DFT results

Calculations on Ba3In2O5Te (P4/mmm) with HSE yield a calculated Eg of 0.7 eV.

Calculations on the barium arsenide BaAs2 (C2/c) with HSE yield a calculated Eg of 0.7 eV.

With DD-r2SCANH with spin-orbit coupling, we obtain for Ba3Cu2S2F4 (I4/mmm) a calculated Eg of 3.6 eV.

With HSE, we obtain for Cs2NaAu6Bi (Fm-3m) a calculated Eg of 0.0 eV.

Calculations on LiYBr2Cl2 (I-4) with r2SCANh yield a calculated Eg of 5.2 eV.

With HSE, we obtain for thallium cadmium fluoride (TlCdF3) (R-3c) a calculated Eg of 5.2 eV.

Calculations on RbSrBi intermetallic (Pnma) with HSE yield a calculated Eg of 1.2 eV.

With r2SCAN+rVV10, we obtain for the rubidium potassium beryllium oxide Rb3K5Be8O12 (P1) a calculated Eg of 3.8 eV.

Calculations on Zr3Co intermetallic (Cmcm) with GGA-PBE yield a calculated Eg of 0.0 eV.

Calculations on Y2Mg2N3Cl (R-3m) with r²SCAN yield a calculated Eg of 1.6 eV.

Calculations on Ge2P2S6 (P2_1/c) with HSE yield a calculated Eg of 2.7 eV.

With GGA-PBE, we obtain for the cesium sodium chromium bromide Cs2NaCrBr6 (Fm-3m) a calculated Eg of 1.4 eV.